Simulation summary

## methylated amorphous SiO2 (a model of SiOCH), with 2.8 Si-CH3 and 1.4 OH per nm², reaction C3H9Si* + H2O → C3H10OSi + H* at a full inhibitor layer of (dimethylamino)trimethylsilane (bound by SiMe3(NMe2) + H* → SiC3H9* + C2H7N; 0.7 per nm²), 1.45 nm² cell, gas at 10 Pa
transition-state theory on ωB97M-V//r2SCAN+rVV10 results
remark: r2SCAN+rVV10 missed its lab check on layers' densities and losses; one patch of a glass that a learned potential made; the slab may have a lower form
Arrhenius activation energy of the reaction from the adsorbed state (250 °C): 1.43 eV
log10 of the rate constant of the reaction from the adsorbed state in s⁻¹ (250 °C): -4.0
log10 of the reverse rate constant in s⁻¹ (250 °C): -3.2
Arrhenius activation energy of desorption of the gaseous product (250 °C): 0.81 eV
log10 of the rate constant of desorption of the gaseous product in s⁻¹ (250 °C): 9.8
log10 of the reaction probability per collision (250 °C): -16.5